Calculations on the splitting of surface-bound SiH3Cl into adsorbed SiH3 and one chlorine adatom on the silicon-terminated (112) face of tetragonal MoSi2 precovered with 16.9 fluorine atoms per square nanometer (slab area 1.24 × 10⁻¹⁴ cm² per cell) with harmonic transition-state theory on RPBE//rev-vdW-DF2 (remark: the surface itself rearranges; the layer has a lower arrangement that the search missed; may include a further rebuilding of the surface; the reactant is unbound in this method, so this means little) yield a base-10 logarithm of the forward reaction rate constant in s⁻¹ at 200 °C of -28.9, a base-10 logarithm of the forward reaction rate constant in s⁻¹ at 300 °C of -21.9 and a base-10 logarithm of the forward reaction rate constant in s⁻¹ at 400 °C of -17.0.
With HSE06 on r2SCAN geometries, we obtain for an O atom (bonded to 4 In; to 3 In without the defect; 2.53 Å from the defect) at interstitial H (charge -1; as H on metal; nearest metals In at 1.7 Å, In at 3.1 Å, In at 3.1 Å, In at 3.2 Å and In at 3.5 Å) in a-In2O3 (remark: such values missed their lab check; a learned potential made the glass; usually not the lowest form at this charge; includes a lasting rearrangement of the glass) a nuclear quadrupole coupling constant C_Q of ¹⁷O of 1.83 MHz.
Calculations on the Zr monomer at an A step (square microfacet) on Ru(0001) with PBEsol yield a nearest-neighbor Ru distance at the step foot of 2.58 angstrom, a Bader charge at the step's foot of 1.23 e and an absolute Hirshfeld spin magnetic moment at the base of the step of 0.00 μ_B.
Calculations on a Zn atom (bonded to 4 O; 1.98 Å from the defect) at an O vacancy (charge +2; the missing O was bonded to 1 In and 3 Zn; nearest metals Zn at 2.0 Å, Zn at 2.5 Å, In at 2.5 Å, Zn at 2.9 Å and Zn at 3.2 Å) in amorphous InGaZnO4 of low density (4.75 g/cm³) with r²SCAN (remark: such values missed their lab check; a learned potential made the glass; the sign means little, as η is near 1) yield a C_Q (e²qQ/h) of ⁶⁷Zn of -11.3 MHz and a quadrupole asymmetry parameter η of 0.90.
With r2SCAN ΔSCF, we obtain for the hydrogen interstitial paired with hafnium incorporated on the lanthanum sublattice in hexagonal La2O3 (charge +2, on the O site with 4 La at 2.37 to 2.45 Å, atom: Hf with 5 O at 2.01 to 2.12 Å and 1 H at 2.51 Å, part of the defect) (remark: such values missed their lab check, which had only other elements; the frozen core may make Hf's shifts 10 to 20% too large) a ΔE_B(Hf 4f) relative to Hf_La (q = +1) of -0.01 eV, a Hf 4f initial-state CLS vs. Hf_La (q = +1) of -0.05 eV and a Hf 4f XPS shift due to final-state effects (referenced to hafnium substituting for lanthanum in the +1 charge state) of 0.04 eV.
Calculations on a Si dangling bond (backed by two Si and one Ge, a model of the Pb1 centre) near the interface of SiO2 on Si0.5Ge0.5(001) strained to Si (1.0 Å into the Si0.5Ge0.5 from interface 1, total charge 0, reaction: Si• + HF → Si-F + H) with RPBE (remark: one path at one site in one model; a route with other bond changes is lower; the released atom ends up bonded, not free; not checked against measurements) yield an activation barrier in the forward direction of 1.80 eV and an E_TS − E_FS of 1.45 eV.
Calculations on manganese incorporated on the barium sublattice in tetragonal perovskite BaTiO3 with HSE06 (remark: the perfect host is probably unstable at 0 K; this method missed its lab check on levels) yield a zero-phonon line energy E_ZPL for capture of a hole by the defect with charge 0 of 2.23 eV, a Franck–Condon relaxation energy on hole trapping by the 0 charge state of 1.97 eV, a mean energy of the phonons coupled to hole capture by a centre of charge 0 of 41 meV, a lower bound on the Huang–Rhys factor S for hole capture in charge state 0 of 48.6 and a classical nonradiative hole-trapping barrier (defect charge 0 before capture) of 0.01 eV.
Calculations on a Si atom (in H7NSi3; bonded to 3 H and N) of reacted trisilylamine (split into H7NSi3 (on N) and 2 × H (on Ga)) on clean (10-10)-oriented GaN surface (at a coverage of 1.01/nm²) with r2SCAN on r2SCAN+rVV10 geometries (remark: other products may be lower) yield a ground-state Bader charge of Si of 2.73 e, a final-state Bader charge of Si, including the core-hole charge of 2.07 e and an adsorbate Bader electron gain in the core-hole state (overstates charge transfer) of 0.20.
With r²SCAN, we obtain for a vacant sulfur site paired with sodium incorporated on the zinc sublattice in cubic ZnS (q = -1) a mean Bader charge on 3 Zn atoms at 2.4 Å from the defect centre of 0.60 e, a mean Bader charge on 3 S atoms at 3.2 Å from the defect centre of -1.01 e, a mean Bader charge on 6 S atoms at 3.8 Å from the defect centre of -0.94 e, a mean Bader charge on 2 Zn atoms at 4.0 Å from the defect centre of 0.93 e, a mean Bader charge on 3 S atoms at 4.6 Å from the defect centre of -0.94 e and a mean Bader charge on 3 Zn atoms at 5.0 Å from the defect centre of 0.94 e.
With r2SCAN+rVV10, we obtain for the reaction Ta(NMe2)5 → Ta(NMe2)4* + NMe2* (dissociative adsorption) on bare siloxane-terminated α-quartz SiO2(0001) (simulation box cross-sectional area: 1.44 nm2) (remark: charges from the smooth valence density) a q_Bader(reacting Si) at the TS of 3.17 e, a q_Bader(reacting O) at the TS of -1.50 e, a q_Bader(reacting Ta) at the TS of 2.59 e and a q_Bader(reacting N) at the TS of -1.54 e.
With RPBE//r2SCAN+rVV10, we obtain for the reaction Mn* + 2 Cl* + H(Me2amd)(g) → Mn vacancy + MnCl(Me2amd)(g) + HCl(g) (Me2amd = N,N'-dimethylacetamidinate) at a top Mn atom (originally bonded to 5 Cl) on (10-14) MnCl2 (periodic surface cell, 1.58 nm² in area) (remark: r2SCAN+rVV10 missed its lab check on which materials etch) an overall ΔE per removed atom of 1.57 eV.
Calculations on an O atom (bonded to 2 Ga and 1 Zn; 2.76 Å from the defect) at an O vacancy with one H 2.2 Å away (charge -1; as H on metal; the missing O was bonded to 2 Ga and 1 Zn; the metals nearest to the vacant site are Ga at 1.2 Å, Zn at 1.9 Å, Ga at 2.4 Å, Ga at 2.7 Å and Zn at 3.1 Å) in amorphous gallium zinc oxide with an atomic Ga:Zn ratio of 2:1 with HSE06 on r2SCAN geometries (remark: such values missed their lab check; a learned potential made the glass; metals trap two of the electrons) yield a nuclear quadrupole coupling constant C_Q of ¹⁷O of 5.81 MHz.
With optB88-vdW//rev-vdW-DF2, we obtain for the reaction SiCl(CH3)3* → SiCl(CH3)2* + CH3* on Cu(111) (remark: the same calculation in rev-vdW-DF2 missed its lab check; a lower path, on which other bonds change too, may exist; only an estimate, as no saddle converged) an activation energy from the adsorbed reactant of 1.56 eV and a transition-state energy relative to the gas-phase reactant of 1.00 eV.
Calculations on a C atom (in C2H6N; bonded to 3 H and N; one of 4 alike) of the adsorbed product of the step Hf(NMe2)3* → Hf(NMe2)2* + NMe2* (earlier: Hf(NMe2)4 dissociates at its bond to NMe2) on bare monoclinic HfO2(-111) (coverage 0.76 per nm²) with r2SCAN on r2SCAN+rVV10 geometries (remark: the product may have lower forms) yield a ground-state Bader charge of C of 0.35 e, a final-state Bader charge of C, including the core-hole charge of -0.78 e, an adsorbate Bader electron gain in the core-hole state (overstates charge transfer) of 0.17 and a range (max − min) of C 1s shifts over like atoms in the initial-state approximation of 0.78 eV.
With r²SCAN, we obtain for a vacant silicon site paired with chlorine incorporated on the carbon sublattice in 4H-SiC (at the h site of C and the k site of Si, spin moment 1 μB in charge state 0 and 0 μB in charge state -1) (remark: such values missed their lab check) a relaxation energy in charge state 0, from the equilibrium geometry of charge state -1 of 0.27 eV, a Huang–Rhys factor in charge state 0, starting from the geometry of charge state -1 of 4.0, an effective mode energy in charge state 0, one-dimensional 0/-1 configuration coordinate of 56 meV, a relaxation energy in charge state -1, from the equilibrium geometry of charge state 0 of 0.34 eV, a Huang–Rhys factor in charge state -1, starting from the geometry of charge state 0 of 4.7 and an effective mode energy in charge state -1, one-dimensional 0/-1 configuration coordinate of 62 meV.
With r2SCAN+rVV10, we obtain for one Kr atom in amorphous HfAl2O5 (at one cell's lowest site, centred 0.64 Å from the nearest atom of the undisturbed glass, closest contact Kr to Al 2.62 Å) (remark: not checked against measurements; a learned potential made the glass; bonds of the glass change) an insertion energy (from the gas phase, negative when bound) of 1.73 eV and a solution-energy zero-point correction ΔE_ZPE of 0.03 eV.